First-principles data

Task: estimate the r2SCAN+rVV10//rev-vdW-DF2 result for CH3CH2OH adsorbed on Ir(111) precovered with 3.1 acac per nm² (1.61 nm² cell, acac: acetylacetonate) (remark: the same calculation in rev-vdW-DF2 missed its lab check on clean surfaces; the layer has a lower arrangement that the search missed; the search may have missed a lower arrangement of the layer; the clean surface's cell may differ in width).
Answer: adsorption energy difference from the bare surface (positive if weaker) 0.27 eV

Task: estimate the r2SCAN+rVV10//rev-vdW-DF2 result for CoCp2 adsorbed on Co/Si-terminated CoSi(100) precovered with 10.2 H per nm² (1.56 nm² cell) (remark: the same calculation in rev-vdW-DF2 missed its lab check on clean surfaces; the energy of spin polarization is rev-vdW-DF2's; includes a transfer of charge that depends on the cell, and is probably overstated; the slab's lower magnetic state isn't used; it binds differently on the clean surface).
Answer: adsorption energy difference from the bare surface (positive if weaker) 0.17 eV

Q: What does rev-vdW-DF2 give for Ru(C2H5)Cp(CO)2 adsorbed on Ru(10-15) precovered with 1.8 (Cp) per nm² (1.69 nm² cell) (remark: this method missed its lab check on clean surfaces; it binds differently on the clean surface)?
A: The adsorption energy difference from the bare surface (positive if weaker) is 0.35 eV.

Q: What does r2SCAN+rVV10//rev-vdW-DF2 give for Rh(CH2CHCH2)3 adsorbed on Rh(211) precovered with 7.3 CO per nm² (1.78 nm² cell) (remark: the same calculation in rev-vdW-DF2 missed its lab check on clean surfaces; an adsorbed state may be short-lived; it may split as it lands; the slab's lower magnetic state isn't used; it binds differently on the clean surface)?
A: The adsorption energy difference from the bare surface (positive if weaker) is 1.74 eV.

Task: estimate the rev-vdW-DF2 result for Al(C₂H₅)₃ on the Al-terminated (100) surface of RuAl precovered with 5.6 Cl/nm² (1.07 nm² cell) (remark: this method missed its lab check on clean surfaces; the search may have missed a lower arrangement of the layer; it binds differently on the clean surface).
Answer: adsorption energy difference from the bare surface (positive if weaker) -0.07 eV

Task: estimate the r2SCAN+rVV10//rev-vdW-DF2 result for AlH(CH3)2 adsorbed on Al/Co-terminated CoAl(110) precovered with 3.3 CH2CHCH2 per nm² (0.91 nm² cell) (remark: the same calculation in rev-vdW-DF2 missed its lab check on clean surfaces; an adsorbed state may be short-lived; it may split as it lands; the slab's lower magnetic state isn't used).
Answer: adsorption energy difference from the bare surface (positive if weaker) 0.03 eV

Q: What does rev-vdW-DF2 give for MoCl₄(ads) on Mo₃Si(110) with Si termination and a precoverage of 8.9 Si/nm² (1.35 nm² cell) (remark: this method missed its lab check on clean surfaces; it may split as it lands)?
A: The adsorption energy difference from the bare surface (positive if weaker) is 0.99 eV.

Q: What does rev-vdW-DF2 give for atomic N adsorbed on Mo(110) precovered with 2.3 (Cp) per nm² (1.75 nm² cell) (remark: this method missed its lab check on clean surfaces; the clean surface's cell may differ in width)?
A: The adsorption energy difference from the bare surface (positive if weaker) is -0.14 eV.

Q: What does optB88-vdW//rev-vdW-DF2 give for Al(CH₃)₃ on the Al-terminated (110) surface of Al₃Ti precovered with 10.0 Cl/nm² (1.4 nm² cell) (remark: the same calculation in rev-vdW-DF2 missed its lab check on clean surfaces; the surface itself rearranges; an adsorbed state may be short-lived; the layer has a lower arrangement that the search missed; may include a further rebuilding of the surface; it binds differently on the clean surface)?
A: The adsorption energy difference from the bare surface (positive if weaker) is 0.17 eV.

Task: estimate the RPBE//rev-vdW-DF2 result for Ni(EtCp)2 adsorbed on Ni/Si-terminated NiSi(111) precovered with 7.8 Ni per nm² (1.54 nm² cell) (remark: the same calculation in rev-vdW-DF2 missed its lab check on clean surfaces; an adsorbate's ring lies on the surface, and has nearly left its metal; it binds differently on the clean surface).
Answer: adsorption energy difference from the bare surface (positive if weaker) 0.54 eV

Q: What does RPBE//rev-vdW-DF2 give for SiH₃CH₃ on the Si-terminated (101̄2) surface of NbSi₂ precovered with 6.5 Br/nm² (1.53 nm² cell) (remark: the same calculation in rev-vdW-DF2 missed its lab check on clean surfaces; the surface itself rearranges; an adsorbed state may be short-lived; it binds differently on the clean surface)?
A: The adsorption energy difference from the bare surface (positive if weaker) is 0.29 eV.

Task: estimate the optB88-vdW//rev-vdW-DF2 result for SiHCl2 adsorbed on Si-terminated CoSi2(111) precovered with 1.3 iPr-amd per nm² (1.49 nm² cell, iPr-amd: N,N'-diisopropylacetamidinate) (remark: the same calculation in rev-vdW-DF2 missed its lab check on clean surfaces; the clean surface's cell may differ in width).
Answer: adsorption energy difference from the bare surface (positive if weaker) -0.10 eV